{"compound": "BaCaMg", "space_group": "I4mm", "system": "fixed BaCaZn cell", "method": "PBEsol+SOC", "calculated energy band gap [eV]": 0.00}
{"compound": "ZrNiSb", "space_group": "P6₃mc", "system": "fixed TiNiSb cell", "method": "HSE", "calculated energy band gap [eV]": 0.00}
{"compound": "Na3HF2", "space_group": "Immm", "system": "+0.8% uniaxial strain along [001]", "method": "GW (G0W0 from r2SCAN)", "calculated energy band gap [eV]": 8.38}
{"compound": "Cu2HgSiSeS3", "space_group": "Cm", "method": "HSE", "calculated energy band gap [eV]": 1.46}